| Formula | Case | Method | Remark | Quadrupole coupling C_Q of ¹¹⁵In [MHz] |
|---|---|---|---|---|
| low-density a-InGaZnO4 model with ρ = 5.53 g·cm⁻³ | In atom (bonded to 4 O and 1 H; to 4 O without the defect; 2.30 Å from the defect) at interstitial H (charge -1; as H on metal; nearest metals Zn at 1.6 Å, Zn at 1.7 Å, In at 2.3 Å, Ga at 3.3 Å and Zn at 3.5 Å) | HSE06 on r2SCAN geometries | such values missed their lab check, which had only other elements; a learned potential made the glass; usually not the lowest form at this charge | 204 |